DFT results

compound	functional	remark	thermochemical threshold Eth(0 K) [eV]
gas-phase dissociative electron attachment e⁻ + Ti(NH2)2(NMe2) → Ti(NH2)(NMe2)⁻ + NH2	B2GP-PLYP-D3(BJ)//ωB97X-D3(BJ)	not checked against measurements; spin-contaminated	3.89